## AlB2-type BaGa₂
vdW-DF3-opt2 results
density of states within about 0.4 eV of the Fermi level: 0.630 states/eV per atom

## Lu₃ScTi₂Co₆ (Cm, no. 8)
DFT-PBEsol results
density of states within about 0.4 eV of the Fermi level: 0.702 states/eV per atom
spin polarisation near the Fermi level: 5.05 %
largest spin moment on one atom: 0.521 μB
energy of mixing from Sc2TiCo3 and Lu2TiCo3 in the Cmmm structure: 5.345 meV/atom

## TaNbCo₆Al₄ (I4/mmm, no. 139), -2.25% biaxial (001) strain at constant perpendicular cell length
WC results
density of states within about 0.4 eV of the Fermi level: 0.521 states/eV per atom

## Y₆BiO₁₂ (R3̄, no. 148), (112̄0) in-plane biaxial strain of -4.5%
DFT-PBEsol results
density of states within about 0.4 eV of the Fermi level: 0.499 states/eV per atom
energy relative to the unstrained cell: 44.67 meV/atom
mean in-plane stress, positive in tension: -12.04 GPa